Computed values

| formula | functional | shortest bond from adsorbate Al to surface Rh [Å] | shortest bond from adsorbate Al to surface Al [Å] | Al-Cl bond length within the adsorbate [Å] |
|---|---|---|---|---|
| AlCl/RhAl(110) with mixed Al/Rh termination | rev-vdW-DF2 | 2.43 | 2.89 | 2.10 |